Computed values

| compound | method | remark | N-H distance in the transition state (breaking bond) [Å] | magnitude of the transition state's imaginary frequency (rigid slab) [cm-1] | net Bader charge on the adsorbate in the transition state [e] | zero-point correction to the forward barrier [eV] |
|---|---|---|---|---|---|---|
| the reaction Hf(CH3O)(MeCp)2(CH3)(NH3)* → Hf(CH3O)(MeCp)2(CH3)(NH2)* + H* on Hf/N-terminated HfN(100) | rev-vdW-DF2 | the barrier may be too low, as DFT didn't follow the whole path; the barrier may be far too high, as the path may not begin at the reactant's lowest pose | 1.46 | 819 | -0.72 | -0.02 |